{"formula": "wurtzite GaN doped with 33.3% Gd on the cation sites", "case": "single-domain (0001) epitaxial film, +3% biaxial strain, alloy modeled by one Ga32Gd16N48 SQS", "xc": "LDA", "remark": "the same calculation in r2SCAN+rVV10 missed its lab check", "piezoelectric constant d33,f of a clamped film (along its normal) [pm/V]": 10.53}
{"formula": "cubic CaF2", "sg": "Fm-3m, No. 225", "case": "CaF2 prototype, tensile axis ∥ [100], all other σ_ij = 0", "xc": "r2SCAN", "true tensile stress (at 1% tensile strain) [GPa]": 1.49, "true tensile stress (at 2.5% tensile strain) [GPa]": 3.67, "true tensile stress (at 5% tensile strain) [GPa]": 7.18, "true tensile stress (at 7.5% tensile strain) [GPa]": 10.6, "true tensile stress (at 10% tensile strain) [GPa]": 13.8}
{"formula": "cubic ScAl3", "sg": "Pm-3m, No. 221", "case": "diffusion of interstitial hydrogen, without tunneling correction", "xc": "RPBE + harmonic transition-state theory on rescaled r²SCAN geometries and vibrations", "remark": "not checked against measurements", "log10 of the diffusivity in m²/s (100 °C)": -8.8, "log10 of the diffusivity in m²/s (400 °C)": -7.9, "log10 of the diffusivity in m²/s (800 °C)": -7.5, "activation energy of diffusion (Arrhenius slope at 400 °C) [eV]": 0.15, "log10 of the diffusion prefactor D0 in m²/s (400 °C)": -6.8}
{"formula": "fluorinated (-111) facet of m-ZrO2 carrying 18.0 F per square nanometre", "case": "ligand transfer F* + TiCl4 → Cl* + TiFCl3, which hands Cl to a top Zr atom (originally bonded to 5 F and 3 O), periodic surface cell, 1.33 nm² in area", "xc": "r²SCAN+rVV10", "remark": "this method missed its lab check on barriers; a higher saddle may lie on the way; a lower path may exist; other bonds change too; the product has a lower form; the starting site has a lower form; the surface is metastable, as it has a lower form", "overall barrier (largest rise from any state to a later one, desorption included) [eV]": 1.99}